{"formula": "trigonal IrSF", "sg": "P3m1", "case": "nanosheet, 1L nanosheet", "xc": "HISS", "remark": "doubtful", "E_vac − E_VBM [eV]": 7.20}
{"formula": "(100)-oriented tetragonal Zn3SSe2 surface", "sg": "I-4m2", "case": "3.9 Å thick film", "xc": "r2SCAN+D4", "remark": "doubtful: it includes the strain energy of another functional's geometry", "specific surface energy [J m⁻²]": 0.46}
{"formula": "monoclinic HfSSe", "sg": "C2/m", "case": "nanosheet, N = 3 layers", "xc": "r2SCAN meta-GGA", "directional harmonic mean hole mass ⟨1/m_h*⟩⁻¹ [mₑ]": 0.213}
{"formula": "rhombohedral sodium lanthanum iron oxide NaLa2FeO6", "sg": "R-3", "case": "neutral vacant La site (VLa), 30 atoms per supercell, pure elements as reference", "xc": "r2SCAN meta-GGA", "ΔE_f [eV]": 13.25}